the Σ3 (77-2)/(1 1 10)[1-10] asymmetric tilt grain boundary in bcc W by RPBE (remark: the same calculation in r2SCAN missed its lab check) → grain boundary energy per unit area 1.729 J/m²